Simulation summary

Crystal; Space group; System; Method; Mean atomic volume [Å^3/atom]
strontium tin oxide (Sr₂SnO₄); No. 64; at 2.5 GPa; AM05; 15